MoF6* + SiI3* → MoF5* + SiFI3* over the Mo/Si-terminated (110) surface of the tetragonal polymorph of MoSi2 | RPBE//rev-vdW-DF2 (remark: this method puts whole depositions too far uphill) | reaction energy (each species adsorbed separately) -1.45 eV
F on S's site in free-standing monolayer MoS2 (2H) under 2% biaxial tension | hybrid DFT (HSE06) (remark: not checked against measurements) | formation energy when neutral (from F2 gas and α-S) -0.31 eV
amorphous InZnO_x (In/Zn = 5/1), In atom (bonded to 6 O; 3.64 Å from the defect) (the lower in shift of 2 such) at an O vacancy (charge 0; the missing O was bonded to 3 In; nearest metals In at 1.6 Å, In at 1.9 Å, In at 2.1 Å, In at 3.6 Å and In at 3.6 Å) | DFT (r2SCAN) (remark: not checked against measurements; a learned potential made the glass; with the core hole its sign may differ) | initial-state In 1s binding-energy shift (relative to its element's mean in the defect-free film) -0.29 eV | initial-state In 1s binding-energy shift (relative to the same atom without the defect) -0.06 eV
gaseous Cu(nacnac)(NCMe), name: (acetonitrile)(N,N'-dimethyl-2,4-pentanediiminato)copper | G0W0@ωB97X-D3(BJ)//ωB97X-D3(BJ) (remark: not checked against measurements) | binding energy of occupied level 31 (counted from the highest, with levels of like energy grouped) 24.6 eV | binding energy of occupied level 32 (counted from the highest, with levels of like energy grouped) 27.5 eV | binding energy of occupied level 33 (counted from the highest, with levels of like energy grouped) 28.5 eV
Zn4SeS3 [P-43m], Nb on Zn's site, an ordered alloy | r²SCAN with HSE06 band edges (remark: such peaks were too low in GaN) | emission peak if radiative (electron capture at charge +2) 1.98 eV
aqueous Si-O scission with F⁻ as the etching species (SiF<sub>3</sub>-OSiH<sub>3</sub> cluster for SiO<sub>2</sub>), 6 added explicit waters, c(etchant) = 1 mol/L, along the associative path | LC-ωPBE-D3(BJ)/SMD//B3LYP-D4 (remark: this method missed its lab check; in ωB97M-V/SMD it lies below a neighboring minimum, so is no barrier from that side) | Gibbs energy of the third transition state relative to the separated reactants (H transfer, 25 °C) -22.3 kJ/mol | Gibbs energy of the fourth transition state relative to the separated reactants (H transfer, 25 °C) -21.3 kJ/mol
SnF<sub>4</sub>(001) slab, reaction Sn(acnac)2* + F* + Hacnac(g) → Sn(acnac)3* + HF(g) (acnac = 4-iminopent-2-en-2-olate) at a top Sn atom (originally bonded to 6 F), periodic surface cell, 1.65 nm² in area | ωB97M-V//r²SCAN+rVV10 (remark: not checked against measurements; a state may be metastable) | reaction energy of the ligand's uptake -0.04 eV
Al<sub>7</sub>BN<sub>8</sub> [Cm, monoclinic], silicon at an interstitial site (Si<sub>i</sub>), ordered alloy | r²SCAN with HSE06 band edges (remark: a lower state may be missing; the guest may have taken a host atom's site; an unsure finite-size correction; the host's gap may be too narrow) | transition level above valence band (+4/+2) 2.08 eV | transition level below conduction band (+4/+2) 3.00 eV